Formula	Case	Theory	Remark	Result
polar orthorhombic (Pca21) Hf0.5Zr0.5O2 with Al on 6.25% of the cation sites and Ta on 6.25% of the cation sites	biaxially strained (-2%) (001) film, single Hf14Zr14Al2Ta2O64 SQS, coherent polarization reversal through the tetragonal structure	PBEsol	not checked against measurements; the tetragonal structure is distorted	energy barrier to polarisation reversal, ΔEb 62.2 meV per formula unit; energy difference between the reversed and initial states at fixed dopant positions 2.7 meV per formula unit; ferroelectric polarization Ps along c, half of the total reversal 2P_s 57.2 μC cm⁻²
(Be, Zr)-codoped w-AlN with Be on 16.7% and Zr on 16.7% of cation sites	σ = 0, Al32Be8Zr8N48 SQS (one configuration), homogeneous P reversal, wurtzite → h-BN-like → inverted wurtzite	r²SCAN	not checked against measurements	energy barrier to polarisation reversal, ΔEb 176.2 meV per formula unit; energy difference between the reversed and initial states at fixed dopant positions -3.7 meV per formula unit; ferroelectric polarization Ps along c, half of the total reversal 2P_s 118.6 μC cm⁻²
(Zn, Sn)-codoped w-GaN with Zn on 12.5% and Sn on 12.5% of cation sites	σ = 0, Ga36Zn6Sn6N48 SQS (one configuration), homogeneous P reversal, wurtzite → h-BN-like → inverted wurtzite	LDA	not checked against measurements	energy barrier to polarisation reversal, ΔEb 398.9 meV per formula unit; energy difference between the reversed and initial states at fixed dopant positions -2.5 meV per formula unit; ferroelectric polarization Ps along c, half of the total reversal 2P_s 131.9 μC cm⁻²
Pca2₁ ZrO2 with 6.25% Er on cation sites, compensated by vacancies on 1.56% of O sites	film orientation (111), biaxial strain -2%, one Zr30Er2O63 SQS, switching path: uniform, via Pbcm, oxygen through the cation planes	r2SCAN+rVV10	not checked against measurements	energy barrier to polarisation reversal, ΔEb 119.5 meV per formula unit; energy difference between the reversed and initial states at fixed dopant positions 7.0 meV per formula unit; ferroelectric polarization Ps along c, half of the total reversal 2P_s 65.6 μC cm⁻²; spontaneous polarization along the film normal 39.1 μC cm⁻²
(Mg, Zr)-codoped w-GaN with Mg on 8.33% and Zr on 8.33% of cation sites	(0001) film, +2% biaxial strain, Ga40Mg4Zr4N48 SQS cell, homogeneous polarization switching via the h-BN-like structure	PBEsol	not checked against measurements	energy barrier to polarisation reversal, ΔEb 321.6 meV per formula unit; energy difference between the reversed and initial states at fixed dopant positions 1.6 meV per formula unit; ferroelectric polarization Ps along c, half of the total reversal 2P_s 117.1 μC cm⁻²
(Mg, Si)-codoped w-AlN with Mg on 16.7% and Si on 16.7% of cation sites	film orientation (0001), +3% biaxial strain, single quasi-random Al32Mg8Si8N48 supercell, lowest unconstrained path located for switching 48 formula units	HSE06 on r2SCAN+rVV10 geometries	not checked against measurements	energy barrier to polarisation reversal, ΔEb 72.8 meV per formula unit
Pca2₁ Hf0.5Zr0.5O2 with 12.5% Ga on cation sites, compensated by vacancies on 3.12% of O sites	film orientation (001), biaxial strain +2%, one Hf14Zr14Ga4O62 SQS, switching path: uniform, via Pbcm, oxygen through the cation planes	LDA	not checked against measurements; the polar phase is strongly distorted; includes an atom's hop to another site	energy barrier to polarisation reversal, ΔEb 154.1 meV per formula unit; energy difference between the reversed and initial states at fixed dopant positions 17.0 meV per formula unit; ferroelectric polarization Ps along c, half of the total reversal 2P_s 76.7 μC cm⁻²
(Li, P)-codoped w-GaN with Li on 12.5% and P on 12.5% of cation sites	0 GPa, one Ga36Li6P6N48 quasirandom supercell, lowest of the unconstrained ferroelectric switching paths found, 48 formula units	r²SCAN	not checked against measurements	energy barrier to polarisation reversal, ΔEb 82.9 meV per formula unit
wurtzite Al0.75Sc0.25N with Hf on 6.25% of the cation sites and compensating vacancies on 2.08% of the cation sites	(0001) film at -3% biaxial strain, one quasi-random Al32Sc12Hf3N48 cell, uniform polarization reversal through the layered hexagonal structure	LDA	not checked against measurements	energy barrier to polarisation reversal, ΔEb 345.7 meV per formula unit; energy difference between the reversed and initial states at fixed dopant positions 8.7 meV per formula unit; ferroelectric polarization Ps along c, half of the total reversal 2P_s 121.5 μC cm⁻²
polar orthorhombic (Pca21) ZrO2 with Mg on 3.12% of the cation sites and W on 3.12% of the cation sites	unstressed, one Zr30MgWO64 SQS, uniform polarization inversion, polar → tetragonal → reversed polar	PBEsol	not checked against measurements	energy barrier to polarisation reversal, ΔEb 37.8 meV per formula unit; energy difference between the reversed and initial states at fixed dopant positions -1.1 meV per formula unit; ferroelectric polarization Ps along c, half of the total reversal 2P_s 53.6 μC cm⁻²
Ce-substituted Pca2₁ ZrO2, 12.5% of cation sites	biaxially strained (0%) (001) film, single Zr28Ce4O64 SQS, coherent polarization reversal through the tetragonal structure	LDA	not checked against measurements	energy barrier to polarisation reversal, ΔEb 19.5 meV per formula unit; energy difference between the reversed and initial states at fixed dopant positions 3.3 meV per formula unit; ferroelectric polarization Ps along c, half of the total reversal 2P_s 49.1 μC cm⁻²
polar orthorhombic (Pca21) ZrO2 with La on 6.25% of the cation sites and Nb on 6.25% of the cation sites	biaxially strained (-2%) (001) film, single Zr28La2Nb2O64 SQS, coherent polarization reversal through the tetragonal structure	HSE06 on r2SCAN+rVV10 geometries	not checked against measurements	energy barrier to polarisation reversal, ΔEb 23.2 meV per formula unit